DFT results

ordered Zr$_{0.5}$Ti$_{0.5}$I$_{2}$, vanadium replacing zirconium in a sheet, 1 in 6; GGA-PBEsol; ionization energy 3.92 eV
In$_{2}$Sc$_{3}$Mg (P4/mmm); r²SCAN; length of lattice vector a 3.572 Å; cell parameter along the c axis 10.55 Å; density 4.796 g cm⁻³; average nearest-neighbor distance 3.066 Å; shortest interatomic contact 3.055 Å
Al$_{4}$CdAs$_{4}$Se (R3m), germanium replacing arsenic (site 1 of 4), 1 in 16; HSE (remark: doubtful: a missing or small moment may come from starting with too little spin, or none); calculated widest DOS gap near the Fermi level E$_{F}$ 1.572 eV; calculated energy gap between occupied and unoccupied states 0.000 eV; net magnetic moment of the simulation cell (spin only) 0.000 μB; max. atomic spin moment m$_{s}$ 0.000 μB
FeYbGe(010) (C2/m), 8.2 Å film; GGA-PBEsol (remark: doubtful); magnetization M 0.55 μB per atom
ScSe (P$\bar{6}$m2), bromine replacing selenium, 1 in 18; HSEsol; density of electronic states g(E) within roughly 0.4 eV on either side of the Fermi level 0.865 states/eV per atom
Ge$_{2}$CSn$_{3}$Si$_{2}$ (Cm); GFN1-xTB (tight binding); G$_{VRH}$ 30.00 GPa; Young's modulus (Voigt–Reuss–Hill average) 80.26 GPa; max. Γ phonon freq. (computed cell) 768.1 cm-1; Hill-averaged Poisson ratio 0.338; Vickers hardness predicted by an empirical model 4.529 GPa; polycrystalline P-wave velocity 4.771 km s⁻¹
BaCo2P2O8 (R-3); r²SCAN; max. atomic spin moment m$_{s}$ 2.670 μB
ordered Sr$_{0.5}$Ca$_{2.5}$Mg$_{2}$ (P4/mmm); HSE; calculated bandgap 0.00 eV
Zn$_{6}$S$_{5}$Te(100) (C2), 5.8 Å film; HSE; calculated bandgap 2.92 eV
TiSrSb$_{2}$(11$\bar{2}$0) (R$\bar{3}$m), 6.2 Å film; r²SCAN; average nearest-neighbor distance 2.892 Å; distance between the top and bottom atomic planes of the slab 4.909 Å; shortest interatomic contact 2.737 Å
LiKO(110) (Cmce), 12.8 Å film; HSE; surface energy 0.45 J/m²
Al$_{2}$In$_{4}$NP$_{5}$ (Pm), cadmium replacing aluminum (site 2 of 2), 1 in 4; LDA (remark: doubtful: it includes the strain energy of another functional's geometry); ΔE$_{sub}$ 1.96 eV
YScIr (Pnma), (001) surface, 4.3 Å film; HSE; work function φ 2.75 eV
Al$_{3}$B$_{2}$As$_{5}$(100) (I$\bar{4}$m2), 5.6 Å film; PET-MAD-S 1.6 (machine-learned potential); surface energy 0.92 J/m²
SnHf$_{6}$C(11$\bar{2}$0) (R$\bar{3}$), 8.5 Å film; GGA-PBEsol; work function φ 3.66 eV
HfRb$_{2}$F$_{6}$(11$\bar{2}$0) (P$\bar{3}$m1), 9.1 Å film; LDA; ionization energy 8.18 eV
Ca4Ag16BiSb3 (P-43m); GGA-PBEsol; polycrystalline P-wave velocity 3.725 km s⁻¹; v$_{t}$ (polycrystal) 1.769 km s⁻¹; Θ$_{D}$ (elastic) 216.8 K
Pd$_{5}$S$_{2}$(001) (C2/c), 5.3 Å film; r²SCAN; work function φ 5.36 eV
Hg$_{2}$Cd$_{5}$S$_{6}$Se (Imm2), manganese replacing cadmium (site 3 of 5), 1 in 10; GGA-PBEsol; net magnetic moment of the simulation cell (spin only) 5 μB; max. atomic spin moment m$_{s}$ 4.137 μB
Ru2Ni3CuAl6 (P4mm); r²SCAN; length of lattice vector a 2.951 Å; cell parameter along the c axis 17.19 Å
Rh$_{3}$Ti (Pm$\bar{3}$m), germanium replacing titanium, 1 in 8; GGA-PBEsol; ΔE$_{sub}$ 1.38 eV
Cu$_{2}$RuNi$_{2}$Ir (C2/m); MACE-MPA-0 (machine-learned potential); G$_{VRH}$ 87.93 GPa; Young's modulus (Voigt–Reuss–Hill average) 231.5 GPa; max. Γ phonon freq. (computed cell) 226.8 cm-1; ΔE$_{mix}$ vs. P$\bar{3}$m1 IrNi$_{3}$Cu$_{2}$ and P$\bar{3}$m1 IrRu$_{3}$Cu$_{2}$ 31.57 meV atom⁻¹; Hill-averaged Poisson ratio 0.316; polycrystalline P-wave velocity 5.244 km s⁻¹
MoSrF$_{6}$(110) (I4/m), 8.7 Å film; HSE; magnetization M 0.25 μB per atom
RhLaGe(11$\bar{2}$0) (P6$_{3}$/mmc), 4.2 Å film; r²SCAN; density of electronic states g(E) within roughly 0.2 eV on either side of the Fermi level 0.775 states/eV per atom